Calculated properties

lanthanum chromite (LaCrO₃) [P6₃/mmc, #194] by SevenNet-0 (machine-learned potential) => lowest optical phonon at the zone centre (negative if imaginary) 68.21 cm⁻¹